Simulation summary

Within DFT-PBEsol, GeSb2SeTe3 [R3m] (+2.4% uniaxial strain along [0001]) is found to have an energy relative to the unstrained cell of 1.903 meV/atom and a uniaxial stress, positive in tension of 0.936 GPa. alpha-AlLiO2 [R-3m] (+0.5% uniaxial strain along [0001]) was studied in DFT-PBEsol, where its energy relative to the unstrained cell equals 0.089 meV/atom and its uniaxial stress, positive in tension equals 1.264 GPa. Within MACE-MPA-0 (machine-learned potential), MnS [Cmc2_1] (+3% shear strain between [100] and [010]) (remark: doubtful) is found to have an energy relative to the unstrained cell of 0.525 meV/atom and a shear stress of 0.244 GPa. Within DFT-PBEsol, K3ZnH5 [I4/mcm] (+1.5% biaxial strain in the (001) plane) is found to have an energy relative to the unstrained cell of 0.058 meV/atom and a mean in-plane stress, positive in tension of 0.467 GPa. GeSi4C5 [I-4m2] (+2.4% uniaxial strain along [110]) was studied in DFT (LDA), where its energy relative to the unstrained cell equals 6.351 meV/atom and its uniaxial stress, positive in tension equals 8.300 GPa. Within MACE-MPA-0 (machine-learned potential), GeSiO4 [P6_3] (-1.5% biaxial strain in the (0001) plane) is found to have an energy relative to the unstrained cell of 1.814 meV/atom and a mean in-plane stress, positive in tension of -1.159 GPa. Within DFT-PBE, GaInN2 [Pmc2_1] (-1.5% uniaxial strain along [001], other dimensions held) is found to have an energy relative to the unstrained cell of 2.982 meV/atom. AlGaN2 [Cm] (-1% biaxial strain in the (010) plane) was studied in CHGNet 0.3.0 (machine-learned potential), where its energy relative to the unstrained cell equals 2.002 meV/atom and its mean in-plane stress, positive in tension equals -2.758 GPa. Within PBE+D3(BJ), Bi4Sb2Te5Se [P3m1] (+2% biaxial strain in the (0001) plane) is found to have an energy relative to the unstrained cell of 5.272 meV/atom and a mean in-plane stress, positive in tension of 1.299 GPa. cubic perovskite NbSrO3 (-0.75% biaxial strain in the (110) plane) was studied in PET-OMat-S (machine-learned potential), where its energy relative to the unstrained cell equals 1.301 meV/atom and its mean in-plane stress, positive in tension equals -2.017 GPa. Within DFT-PBE, ZnMgS2 [Cm] (-1.2% biaxial strain in the (001) plane) is found to have an energy relative to the unstrained cell of 2.380 meV/atom and a mean in-plane stress, positive in tension of -1.409 GPa. Within MACE-MPA-0 (machine-learned potential), L10 AlTi (+1% uniaxial strain along [100]) is found to have an energy relative to the unstrained cell of 0.820 meV/atom and a uniaxial stress, positive in tension of 1.604 GPa. Within DFT-PBEsol, Na2Sb2TeSe3 [Pm] (-1% biaxial strain in the (001) plane) is found to have an energy relative to the unstrained cell of 1.449 meV/atom and a mean in-plane stress, positive in tension of -0.784 GPa. InGa2Al3Sb6 [P31m] (-3.6% uniaxial strain along [0001], other dimensions held) was studied in DFT-PBE, where its energy relative to the unstrained cell equals 13.74 meV/atom and its uniaxial stress, positive in tension equals -3.845 GPa. CoNi3GeSi3 [Pm] (+2% biaxial strain in the (001) plane) was studied in GFN1-xTB (tight binding) (remark: doubtful: it relaxed to a cell whose proportions differ from the given one's by over 8%), where its energy relative to the unstrained cell equals 4.851 meV/atom and its mean in-plane stress, positive in tension equals 2.981 GPa. Ge5Si3 [Cm] (+4.5% uniaxial strain along [100], other dimensions held) was studied in Tersoff (force field), where its energy relative to the unstrained cell equals 22.19 meV/atom and its uniaxial stress, positive in tension equals 7.069 GPa. Within PET-OMAD-S (machine-learned potential), Co9S8 [Fm-3m] (+1% biaxial strain in the (001) plane) is found to have an energy relative to the unstrained cell of 2.180 meV/atom and a mean in-plane stress, positive in tension of 2.611 GPa. AlInSb2 [Cm] (+2% uniaxial strain along [010], other dimensions held) was studied in MACE-MPA-0 (machine-learned potential), where its energy relative to the unstrained cell equals 2.266 meV/atom and its uniaxial stress, positive in tension equals 1.344 GPa. HgS [P63mc] (+2.25% biaxial strain in the (0001) plane, other dimensions held) was studied in PBEsol+D3(BJ), where its energy relative to the unstrained cell equals 10.76 meV/atom and its mean in-plane stress, positive in tension equals 3.011 GPa. Within PET-OMat-S (machine-learned potential), hexagonal close-packed Li (+1.8% shear strain between [11-20] and [1-100]) is found to have an energy relative to the unstrained cell of 0.050 meV/atom and a shear stress of 0.058 GPa. Within WC, rock-salt SnTe [Fm-3m] (-1% biaxial strain in the (001) plane) is found to have an energy relative to the unstrained cell of 3.021 meV/atom and a mean in-plane stress, positive in tension of -1.542 GPa. Within DFT-PBEsol, LiBO2 [I-42d] (-0.5% uniaxial strain along [001]) is found to have an energy relative to the unstrained cell of 0.100 meV/atom and a uniaxial stress, positive in tension of -0.670 GPa. Sc2YLaO6 [P-3m1] (+0.75% biaxial strain in the (0001) plane) was studied in DFT (LDA), where its energy relative to the unstrained cell equals 1.114 meV/atom and its mean in-plane stress, positive in tension equals 1.838 GPa. Within MACE-MPA-0 (machine-learned potential), a nanosheet of MoSSe (+1.6% uniaxial strain in its plane, at right angles to a shortest lattice vector) is found to have an energy relative to the unstrained cell of 3.054 meV/atom and a uniaxial stress, positive in tension of 1.947 N/m. Within PET-OMAD-S (machine-learned potential), a nanosheet of ReWO6 (-0.5% biaxial strain in its plane) is found to have an energy relative to the unstrained cell of 0.916 meV/atom and a mean in-plane stress, positive in tension of -1.695 N/m. Within DFT-PBEsol, FeRbF4 [P4/mmm] (+3% biaxial strain in the (001) plane) is found to have an energy relative to the unstrained cell of 11.97 meV/atom and a mean in-plane stress, positive in tension of 3.704 GPa. A nanosheet of Zn2PBr (-0.75% uniaxial strain along a shortest lattice vector) was studied in r2SCAN+D3(BJ), where its energy relative to the unstrained cell equals 0.371 meV/atom and its uniaxial stress, positive in tension equals -0.446 N/m. WMoN2 [P3m1] (-2% biaxial strain in the (0001) plane) was studied in PET-OMat-S (machine-learned potential), where its energy relative to the unstrained cell equals 20.07 meV/atom and its mean in-plane stress, positive in tension equals -16.19 GPa. Cs2ClBr [P4/mmm] (+1.2% biaxial strain in the (001) plane) was studied in PET-OMAD-S (machine-learned potential), where its energy relative to the unstrained cell equals 1.168 meV/atom and its mean in-plane stress, positive in tension equals 0.429 GPa. A sheet of TbLaTe6 (-0.8% biaxial strain in its plane) was studied in PET-OMat-S (machine-learned potential), where its energy relative to the unstrained cell equals 1.814 meV/atom and its mean in-plane stress, positive in tension equals -1.553 N/m. ZrTiO4 [Cm] (+2.4% biaxial strain in the (010) plane) was studied in DFT-PBEsol, where its energy relative to the unstrained cell equals 13.51 meV/atom and its mean in-plane stress, positive in tension equals 6.549 GPa. Within DFT (LDA), Ti2ZrGeO8 [Cm] (+3% shear strain between [100] and [010]) is found to have an energy relative to the unstrained cell of 1.125 meV/atom and a shear stress of 1.033 GPa.